Calculated properties

Task: estimate the PET-OMat-S (machine-learned potential) result for NbCr3CN3 (P3m1, No. 156).
Answer: ΔE_f -0.45 eV per atom

Task: estimate the HSE result for Zr2NbSb (P4/mmm, No. 123) (remark: doubtful: it includes the strain energy of another functional's geometry).
Answer: ΔE_f -0.49 eV per atom

Q: What does EAM (force field) give for Co2AgNi5 (P2, No. 3) (+1.5% (001) biaxial strain)?
A: The E_strained − E_unstrained is 4.262 meV atom⁻¹ and the mean in-plane stress (negative in compression) is 3.625 GPa.

Q: What does r²SCAN give for BaSF6 (C2, No. 5)?
A: The theoretical E_gap is 4.74 eV.